Calculations on Ta₃TiW₂C₃ [P3m1] with DFT (PBEsol) yield a min. optical phonon freq. at Γ (imag. as negative) of 31.26 cm⁻¹.

Calculations on GaAl₃P₄ [Pmm2] ((100) biaxial strain, ε = +1.5%) with GAM yield a min. optical phonon freq. at Γ (imag. as negative) of 115.3 cm⁻¹, an ε_∞ (isotropic average) of 7.873 and a static refractive index n(0) averaged over directions of 2.806.

Calculations on Ti₂W₅ [C2/m] with MACE-MPA-0 (machine-learned potential) yield a min. optical phonon freq. at Γ (imag. as negative) of 110.8 cm⁻¹.

Calculations on CaLaYCu₆ [P6/mmm] with DFT (PBEsol) yield a min. optical phonon freq. at Γ (imag. as negative) of 35.98 cm⁻¹.

With DFT (PBEsol), we obtain for LaRuGeSi [P21/m] a min. optical phonon freq. at Γ (imag. as negative) of 71.59 cm⁻¹.

With DFT (PBEsol), we obtain for KZn₂I₅ [C2] a min. optical phonon freq. at Γ (imag. as negative) of -27.35 cm⁻¹, an ε_∞ (isotropic average) of 3.978 and a static refractive index n(0) averaged over directions of 1.994.

Calculations on Hf₄Ni₃ [P6/mmm] with MACE-MPA-0 (machine-learned potential) yield a min. optical phonon freq. at Γ (imag. as negative) of 54.65 cm⁻¹.

With PET-OMat-S (machine-learned potential), we obtain for CuPd6Sb2 [P-62m] a min. optical phonon freq. at Γ (imag. as negative) of 62.37 cm⁻¹.